Simulation summary

- La3Ag2Al7 (R-3m): MS1 electronic DOS in a window of about ±0.4 eV centered on the Fermi energy 0.387 states/eV per atom